{"formula": "MnTeO3", "sg": "P63mc", "xc": "r²SCAN+U", "ΔHf [eV atom⁻¹]": -1.53}
{"formula": "NaY2CuSn2", "sg": "P3m1", "xc": "DFT (PBEsol)", "ΔHf [eV atom⁻¹]": -0.45}